First-principles data

With r²SCAN, we obtain for kesterite Cu2ZnSiS4 [I-4] a bulk modulus of 87 GPa.
With r2SCAN+rVV10, we obtain for BaCaAu2As2 [Pnnm] a bulk modulus of 64 GPa.
With r²SCAN, we obtain for scandium sesquiselenide (Sc2Se3) [R-3c] a bulk modulus of 72 GPa.
Calculations on Pt4CuIn4 [P-6m2] with r²SCAN yield a bulk modulus of 137 GPa.
Calculations on LISe (LiInSe2) [R-3m] with r2SCAN+rVV10 yield a bulk modulus of 48 GPa.
Calculations on Ti3V2N5 [P2/c] with r²SCAN yield a bulk modulus of 279 GPa.
With r²SCAN, we obtain for Cu15O12(AsO4)2 [P1] a bulk modulus of 123 GPa.
Calculations on Sc2O3 [R-3c] with r²SCAN yield a bulk modulus of 189 GPa. Measurements on Sc2O3 (Ia-3) find a bulk modulus of 154 GPa.
Calculations on Nb3Mn20C6 [Fm-3m] with r²SCAN yield a bulk modulus of 139 GPa.
Calculations on Sc3HfH8 [Pm-3m] with r²SCAN yield a bulk modulus of 113 GPa.
With r2SCAN+rVV10, we obtain for Mg2Cd3S5 [C2] a bulk modulus of 62 GPa.
Calculations on K2HgSn [Cmcm] with r²SCAN yield a bulk modulus of 15 GPa.